{"compound": "BeCdSi2As4", "space_group": "I-4, #82", "method": "HSE06", "computed band gap [eV]": 1.83}
{"compound": "Ca2YS3", "space_group": "P-3m1, #164", "method": "GGA-PBEsol", "computed band gap [eV]": 0.00}
{"compound": "In3GaAl3P7", "space_group": "R3m", "method": "r²SCAN", "computed band gap [eV]": 1.39}
{"compound": "NbAgNi4", "space_group": "F-43m, #216", "method": "HSE06", "bulk modulus [GPa]": 209}